First-principles data

| Formula | Space group | System | Theory | Remark | Result |
|---|---|---|---|---|---|
| SSiTe | P-1 | substitutional Sb on the Si site (SbSi), 1 in 12 | r²SCAN+D3(BJ) | doubtful | net spin moment of the cell 0.996 μB |
| AlLaS3 | R-3c | - | DFT (r2SCAN) | doubtful: the cell is unstable against strain in DFT | shear modulus (Hill average) 24.66 GPa; Young's modulus (Hill average) 67.65 GPa; elastic constant C11 138.4 GPa; elastic constant C12 85.14 GPa; elastic constant C13 54.00 GPa; elastic constant C33 132.6 GPa |
| PdSnU | P63/mmc | neutral missing Pd atom (VPd), 36-atom cell, from the pure elements | DFT-PBEsol | - | formation energy 1.86 eV |
| O6Ti3V | R3 | - | hybrid DFT (HSE06) | doubtful: it includes the strain energy of another functional's geometry | formation energy -3.06 eV per atom |